| Crystal | Space group | Case | Theory | Result |
|---|---|---|---|---|
| L12 Pb3La | - | -1% biaxial strain parallel to (001) | GGA-PBEsol | density of states within about 0.2 eV of the Fermi level 0.654 states/eV per atom; energy relative to the unstrained cell 1.077 meV/atom; mean in-plane stress, positive in tension -0.564 GPa |
| Na6SbBi | P-6m2, no. 187 | - | HSE06+D3(BJ) | calculated smallest direct gap 0.468 eV |
| NbSSe | - | freestanding sheet, biaxially strained in plane by +0.5% | r²SCAN | density of states within about 0.2 eV of the Fermi level 0.939 states/eV per atom; energy relative to the unstrained cell 0.822 meV/atom; mean in-plane stress, positive in tension 0.687 N/m |
| silver tetrafluoroaurate | I4/mcm, no. 140 | - | GGA-PBE | energy of formation -1.1 eV per atom |